Simulation summary

crystal & system & method & remark & Si-29 contact hyperfine constant [MHz] & anisotropic part b of the silicon-29 hyperfine interaction (where A∥ = a + 2b) [MHz] \\
\hline
zinc-blende SiGe & vacancy–F complex (Va$_{Ge}$–F$_{i}$), an ordered alloy, charge -1, spin 1, about Cs symmetry, nucleus: Si with 4 Ge at 2.40 to 2.42 Å, 2.42 Å from the atom with the most spin, mean of 2 alike, the lower in isotropic coupling's size of 2 such & r²SCAN on HSE06 geometries & the isotropic part lacks core polarization & -12.6 & -2.58 \\